Simulation summary

According to PBEsol, Hg7S5Se2 (#160) (remark: without LO-TO splitting) has a highest-frequency Γ mode without LO–TO splitting of 279 1/cm.